Relaxed structures from a DFT study of an As dangling bond (backed by one As, one Ga and one In) near the interface of Al2O3 on As-terminated In0.5Ga0.5As(001)

They can include metastable forms and reference structures, such as a clean host or a free molecule. Learned potentials proposed many of the starting structures, and made any amorphous part.

A reaction's end (Al58As56FGa24H5In24O82), relaxed in HSE06:
250
Lattice="11.849 0 0 0 11.7451 0 -0.5169 -0.4714 31.2563" pbc="T T T"
H 4.864 11.12 0.063
As 0.943 0.746 0.237
As 7.992 2.116 0.215
As 4.149 4.707 0.2
As 8.146 7.756 0.261
As 10.672 4.826 0.394
H 5.244 5.745 0.396
As 0.66 6.506 0.479
As 3.465 9.346 0.643
As 9.649 9.679 0.726
In -0.005 2.767 1.562
In 5.795 8.661 1.581
Ga 2.625 11.475 1.641
Ga 8.571 0.079 1.725
In 5.729 2.943 1.667
Ga 2.621 5.708 1.882
Ga 9.025 5.917 1.852
In 11.718 8.545 1.987
As 4.149 1.289 3.019
As 10.131 1.402 3.123
As 7.399 4.399 3.106
As 4.195 7.164 3.189
As 7.324 10.154 3.156
As 1.444 4.112 3.305
As 1.414 10.118 3.34
As 10.137 7.22 3.559
Ga 8.712 2.829 4.588
In 5.722 11.647 4.624
Ga 2.883 2.711 4.679
In 5.74 5.7 4.695
Ga 2.846 8.633 4.699
In 11.607 11.614 4.689
In 11.754 5.61 4.812
Ga 8.677 8.733 4.786
As 1.444 1.29 6.134
As 7.347 1.354 6.087
As 4.181 10.151 6.141
As 4.196 4.196 6.171
As 10.047 4.21 6.184
As 1.475 7.179 6.181
As 7.294 7.217 6.171
As 10.062 10.172 6.215
Ga 8.689 -0.095 7.618
In 11.699 2.759 7.62
Ga 2.816 5.692 7.616
Ga 8.693 5.744 7.615
In 11.688 8.649 7.631
Ga 2.793 11.58 7.626
In 5.785 2.761 7.655
In 5.739 8.692 7.664
As 4.167 1.296 9.109
As 10.084 1.319 9.085
As 1.423 4.261 9.08
As 7.341 4.284 9.106
As 4.153 7.168 9.081
As 10.063 7.198 9.095
As 1.43 10.123 9.103
As 7.347 10.177 9.1
Ga 2.795 2.797 10.541
Ga 8.737 2.812 10.531
In -0.175 -0.147 10.563
In 5.77 -0.14 10.619
In 5.718 5.727 10.591
In 11.64 5.697 10.556
Ga 2.783 8.612 10.553
Ga 8.708 8.702 10.569
As 1.393 1.379 12
As 7.375 1.402 12.03
As 1.372 7.164 12.013
As 7.313 7.223 12.017
As 4.196 10.045 12
As 4.141 4.233 12.067
As 10.09 4.204 12.056
As 10.094 10.157 12.054
Ga 2.805 -0.159 13.311
Ga 8.665 5.705 13.412
Ga 8.771 -0.024 13.492
Ga 2.684 5.665 13.492
In -0.178 8.647 13.519
In -0.16 2.785 13.611
In 5.805 2.835 13.569
In 5.761 8.637 13.608
As 4.147 1.248 14.8
As 1.433 10.247 14.819
As 4.019 7.115 14.939
As 9.978 7.138 14.878
As 7.412 10.272 14.899
As 1.386 4.25 15.146
As 7.32 4.418 15.064
As 10.135 1.34 15.154
Ga 8.787 8.78 16.315
Ga 2.856 8.861 16.276
In 5.628 -0.198 16.38
Ga 2.782 2.528 16.417
Ga 8.704 2.933 16.482
In 11.528 5.788 16.492
In -0.076 -0.23 16.612
In 5.519 5.72 16.584
As 0.748 7.983 17.492
As 6.579 7.977 17.512
H 8.429 0.328 17.742
As 2.135 0.571 17.784
As 7.32 1.364 17.774
As 4.569 3.515 17.758
As 10.649 9.473 17.913
As 4.677 9.599 17.858
As 9.991 4.51 18.246
H 1.072 7.693 18.943
Al 3.013 3.956 19.447
O 9.602 -0.229 19.74
O 1.412 4.668 19.755
O 6.877 5.915 19.831
Al -0.16 3.749 19.866
Al 6.915 7.857 19.912
O -0.002 1.963 19.963
Al 8.632 5.724 19.975
Al 1.571 1.053 20.081
Al 7.466 1.749 20.207
O 6.94 9.629 20.196
O 4.531 0.354 20.314
O 8.779 7.497 20.393
Al 10.403 1.057 20.505
O 9.135 2.342 20.523
Al 8.336 10.681 20.518
O 2.751 2.496 20.642
O 3.824 5.174 20.559
O 6.092 2.795 20.712
Al 5.635 10.833 20.652
Al 4.498 1.962 20.768
Al 5.474 5.763 20.881
O 7.132 0.173 20.963
Al 2.136 5.848 21.048
O 5.453 7.528 21.096
O 1.137 -0.124 21.279
O 2.64 7.524 21.419
O 11.148 3.876 21.585
O 8.74 4.964 21.598
O 0.4 6.393 21.605
Al 9.844 8.254 21.66
O -0.304 8.89 21.857
O 9.144 9.883 21.872
Al 9.337 3.331 22.015
Al 4.142 8.329 22.026
O 4.73 10.047 22.03
O 10.506 0.746 22.28
O 6.24 5.133 22.402
Al 1.088 7.854 22.403
Al 0.652 10.405 22.376
O 4.411 2.653 22.499
Al 6.176 3.332 22.463
O 1.994 4.763 22.498
O 7.793 2.555 22.642
Al 0.196 4.988 22.627
Al 2.718 3.203 22.753
Al 7.921 5.898 22.916
O 9.265 7.171 22.975
O 1.934 9.402 23.042
Al 9.74 10.849 23.226
Al 11.416 1.846 23.337
O 1.242 2.428 23.304
Al 4.782 10.976 23.605
O 10.106 3.005 23.665
O 4.104 7.738 23.732
O 5.892 0.747 23.756
O 11.415 10.739 23.825
O 8.467 0.024 24.001
Al 7.472 1.484 24.014
O 3.542 0.512 24.145
O 1.238 7.298 24.098
O 7.086 7.048 24.242
O 6.113 3.161 24.309
O -0.399 5.169 24.309
Al 4.638 1.939 24.441
O 8.314 4.855 24.372
O 6.112 9.996 24.374
O 9.043 9.438 24.502
O 3.225 3.302 24.61
Al 8.804 7.717 24.614
Al 2.58 8.578 24.577
Al 5.392 7.206 24.803
Al 9.959 4.298 24.888
O 3.765 9.976 24.887
Al 7.698 10.444 24.927
O -0.024 1.402 25.011
Al 6.672 4.648 25.091
Al 1.53 2.39 25.206
O 5.106 5.492 25.259
Al 0.822 6.072 25.322
Al -0.12 -0.284 25.41
Al 3.041 -0.296 25.723
O 7.897 1.671 25.803
Al 3.601 4.616 25.804
O 2.481 5.903 25.939
O 9.594 6.963 25.927
Al 5.324 9.87 26.032
O 1.364 10.749 25.958
O 0.988 3.694 26.226
O 2.458 1.311 26.283
O 4.941 1.983 26.256
O 5.332 8.101 26.338
O 2.221 8.437 26.329
O 9.862 3.452 26.429
O 10.326 0.036 26.476
Al 9.53 1.658 26.59
O 7.119 10.26 26.56
O 6.813 4.114 26.739
Al 6.554 2.348 26.751
O 0.3 6.68 26.913
O 4.422 11.11 26.949
Al 10.593 7.543 27.221
O 11.15 9.236 27.233
O 3.505 3.854 27.443
Al 1.134 9.56 27.356
Al 3.498 2.036 27.529
Al 2.145 6.979 27.466
Al 1.099 3.651 27.966
Al 10.608 10.784 27.991
Al 5.204 7.617 28.067
O 3.827 6.523 28.247
Al 7.715 10.03 28.208
Al 9.686 3.715 28.274
Al 6.756 4.848 28.343
O 8.373 8.454 28.3
O 9.366 1.945 28.351
O 6.892 2.074 28.425
O 0.424 11.115 28.383
O 6.583 6.578 28.453
O 1.824 2.123 28.605
O 11.346 4.108 28.662
O 8.463 4.916 28.749
O 1.685 5.273 28.705
O 1.743 8.408 28.662
O 9.045 11.138 28.67
O 10.33 6.748 28.803
O 4.691 9.128 28.827
Al 4.741 11.236 28.798
O 4.43 1.378 28.898
O 6.604 11.218 28.926
Al 3.609 4.888 28.96
Al 7.988 0.81 29.147
Al 8.443 6.876 29.062
O 2.885 10.997 29.107
O 5.412 4.122 29.214
Al 1.522 0.447 29.321
Al -0.087 5.742 29.303
Al 3.025 9.253 29.555
Al 5.65 2.383 29.679
F 9.991 9.332 30.421
O 4.875 -0.457 30.782
H 5.793 -0.463 31.088

A reaction's end (Al58As56FGa24H5In24O82), relaxed in HSE06:
250
Lattice="11.849 0 0 0 11.7451 0 -0.5169 -0.4714 31.2563" pbc="T T T"
As 7.934 2.191 0.22
As 4.156 4.72 0.204
As 8.287 7.852 0.193
As 1.049 0.836 0.294
H 5.26 5.758 0.349
As 10.689 4.824 0.421
As 9.799 9.888 0.422
As 0.681 6.468 0.535
As 3.678 9.441 0.674
In 6.001 8.799 1.504
In 0.062 2.826 1.613
Ga 2.785 11.547 1.617
Ga 8.609 0.177 1.673
In 5.761 3.009 1.708
Ga 9.084 6.004 1.848
In 11.762 8.658 1.842
Ga 2.692 5.756 1.921
As 4.206 1.357 3.056
As 10.176 1.456 3.115
As 7.442 4.487 3.109
As 4.299 7.258 3.132
As 7.456 10.238 3.143
As 1.499 4.179 3.344
As 1.488 10.165 3.261
As 10.215 7.354 3.499
In 5.803 -0.05 4.61
Ga 8.761 2.9 4.577
Ga 2.905 8.682 4.646
In 11.676 11.64 4.64
Ga 2.924 2.762 4.715
In 5.771 5.781 4.69
In -0.057 5.721 4.788
Ga 8.753 8.802 4.787
As 1.477 1.324 6.131
As 7.406 1.414 6.083
As 4.234 10.199 6.112
As 4.249 4.257 6.179
As 10.1 4.291 6.161
As 1.54 7.247 6.167
As 7.351 7.281 6.161
As 10.136 10.234 6.215
Ga 8.745 -0.041 7.613
In -0.115 2.815 7.6
Ga 2.857 5.745 7.613
Ga 8.735 5.8 7.609
In -0.102 8.698 7.63
Ga 2.844 11.62 7.612
In 5.832 2.808 7.654
In 5.782 8.743 7.652
As 4.208 1.34 9.104
As 10.127 1.376 9.085
As 1.459 4.306 9.073
As 7.385 4.331 9.106
As 4.196 7.219 9.081
As 10.11 7.246 9.091
As 1.481 10.169 9.107
As 7.392 10.225 9.092
Ga 2.825 2.835 10.537
Ga 8.769 2.854 10.538
In -0.139 -0.105 10.558
In 5.805 -0.103 10.614
In 11.671 5.732 10.556
In 5.75 5.764 10.59
Ga 2.822 8.651 10.558
Ga 8.745 8.743 10.565
As 1.424 1.416 12.004
As 7.402 1.437 12.037
As 1.403 7.199 12.016
As 7.346 7.26 12.016
As 4.231 10.083 12.008
As 10.119 4.244 12.066
As 4.167 4.27 12.068
As 10.128 10.195 12.056
Ga 2.828 -0.13 13.317
Ga 8.684 5.738 13.423
Ga 8.794 0.002 13.498
Ga 2.704 5.696 13.499
In -0.154 8.674 13.526
In -0.139 2.812 13.617
In 5.817 2.86 13.574
In 5.787 8.66 13.611
As 4.159 1.272 14.818
As 1.459 10.273 14.831
As 10.001 7.164 14.894
As 7.436 10.289 14.909
As 4.042 7.141 14.951
As 7.33 4.441 15.072
As 10.152 1.364 15.162
As 1.404 4.272 15.159
Ga 8.81 8.803 16.337
Ga 2.869 8.876 16.294
In 5.648 -0.183 16.381
Ga 2.787 2.544 16.438
Ga 8.712 2.953 16.486
In 11.537 5.798 16.509
In -0.063 -0.214 16.619
In 5.526 5.732 16.601
As 0.764 7.995 17.505
As 6.593 7.986 17.532
H 8.437 0.346 17.752
As 2.133 0.591 17.819
As 7.325 1.379 17.773
As 4.558 3.527 17.795
As 10.672 9.491 17.937
As 4.701 9.62 17.878
As 9.978 4.506 18.25
H 1.1 7.715 18.956
Al 2.972 3.936 19.473
O 9.543 -0.289 19.771
O 1.367 4.636 19.774
O 6.839 5.886 19.85
Al -0.2 3.7 19.873
Al 6.875 7.822 19.937
O -0.046 1.909 19.992
Al 8.598 5.696 19.987
Al 1.534 1.009 20.128
Al 7.424 1.717 20.208
O 6.889 9.584 20.24
O 4.451 0.332 20.34
O 8.74 7.464 20.424
Al 10.357 0.995 20.527
O 9.099 2.29 20.536
O 3.776 5.148 20.597
Al 8.27 10.645 20.566
Al 5.556 10.79 20.619
O 2.704 2.481 20.707
O 6.057 2.768 20.725
Al 4.462 1.94 20.79
O 7.054 0.143 20.948
Al 5.434 5.725 20.902
Al 2.079 5.822 21.074
O 5.401 7.488 21.113
O 1.097 -0.164 21.335
O 2.574 7.502 21.445
O 11.093 3.847 21.579
O 8.705 4.925 21.604
O 0.341 6.369 21.63
Al 9.788 8.225 21.697
O 11.477 8.865 21.917
O 9.072 9.845 21.923
Al 9.3 3.286 22.018
Al 4.087 8.293 22.035
O 4.661 10.013 22.022
O 10.462 0.666 22.298
O 6.213 5.096 22.421
Al 0.578 10.38 22.445
O 4.384 2.626 22.523
Al 6.149 3.295 22.478
O 1.928 4.721 22.512
Al 1.024 7.819 22.451
Al 0.13 4.95 22.629
O 7.756 2.508 22.655
Al 2.659 3.151 22.721
Al 7.904 5.853 22.929
O 9.219 7.142 23.013
O 1.846 9.359 23.108
O 1.184 2.379 23.313
Al 9.675 10.793 23.288
Al 11.367 1.759 23.366
Al 4.732 10.947 23.59
O 10.068 2.933 23.656
O 4.044 7.7 23.738
O 5.848 0.714 23.792
O 11.343 10.717 23.911
O 8.409 -0.012 24.047
Al 7.43 1.459 24.05
O 3.488 0.491 24.111
O 1.196 7.227 24.142
O 6.097 3.126 24.331
O 11.384 5.112 24.311
O 7.045 6.968 24.276
Al 4.587 1.92 24.435
O 8.304 4.803 24.376
O 6.048 9.951 24.368
O 3.171 3.281 24.599
Al 2.514 8.52 24.621
O 8.954 9.402 24.562
Al 8.748 7.677 24.657
Al 5.339 7.155 24.784
Al 9.925 4.197 24.895
O 3.683 9.945 24.877
Al 7.613 10.423 24.976
O -0.082 1.379 25.056
Al 6.653 4.641 25.081
Al 1.463 2.395 25.194
O 5.069 5.446 25.247
Al 0.805 5.934 25.34
Al -0.219 -0.298 25.521
Al 2.95 -0.294 25.664
O 7.852 1.63 25.846
Al 3.576 4.583 25.789
O 2.491 5.902 25.936
O 9.529 6.955 25.989
Al 5.222 9.829 26.004
O 1.305 10.749 25.993
O 0.957 3.764 26.184
O 2.401 1.32 26.256
O 4.876 2.001 26.261
O 5.265 8.061 26.3
O 9.834 3.376 26.449
O 2.18 8.435 26.411
O 10.303 -0.011 26.64
O 6.961 10.277 26.596
Al 9.47 1.572 26.699
Al 6.503 2.353 26.738
O 6.795 4.11 26.731
O 0.296 6.64 26.897
O 4.339 11.144 26.86
Al 10.614 7.494 27.218
O 11.137 9.184 27.337
O 3.437 3.862 27.448
Al 1.083 9.59 27.382
Al 3.427 2.054 27.512
Al 2.117 6.915 27.462
Al 1.07 3.682 27.946
Al 5.189 7.591 28.024
Al 9.648 3.71 28.275
Al 6.739 4.836 28.334
O 3.794 6.531 28.264
Al 7.531 10.071 28.261
Al 10.504 10.618 28.331
O 9.285 1.975 28.434
O 6.799 2.075 28.419
O 6.563 6.564 28.409
O 8.25 8.521 28.365
O 0.415 11.052 28.474
Al 4.686 -0.415 28.604
O 1.768 2.127 28.566
O 8.84 11.216 28.622
O 11.314 4.096 28.651
O 8.44 4.921 28.746
O 1.644 5.297 28.706
O 4.722 9.145 28.717
O 10.305 6.752 28.817
O 1.779 8.459 28.755
O 4.361 1.4 28.901
Al 3.585 4.893 28.975
Al 8.398 6.904 29.031
O 6.413 11.242 29.041
Al 7.891 0.867 29.197
O 5.372 4.138 29.193
O 2.957 11.046 29.164
Al 1.506 0.459 29.346
Al -0.174 5.684 29.404
Al 3.191 9.324 29.614
Al 5.585 2.408 29.698
H 1.09 8.489 29.697
O 10.239 9.719 30.068
H 11.126 9.328 30.304
F 0.498 8.699 30.648
